Calculated properties

SiC (carborundum) (space group P6₃mc), 4H polytype, in shear on (10-10) along [0001], other stresses relaxed / r²SCAN / interatomic distance of the most elongated Si-C neighbor pair at 17.5% applied shear strain 1.993 Å / interatomic distance of the most elongated Si-C neighbor pair at 21% applied shear strain 2.031 Å / interatomic distance of the most elongated Si-C neighbor pair at 24.5% applied shear strain 2.078 Å / interatomic distance of the most elongated Si-C neighbor pair at 28% applied shear strain 2.150 Å / interatomic distance of the most elongated Si-C neighbor pair at 29.8% applied shear strain 2.238 Å